compound & case & functional & remark & shortest bond from adsorbate H to surface B [Å] \\
\hline
H adatom on Mo(110) precovered with 24.0 B atoms per nm² & 1.75 nm² cell & rev-vdW-DF2 & the search may have missed a lower arrangement of the layer & 1.20 \\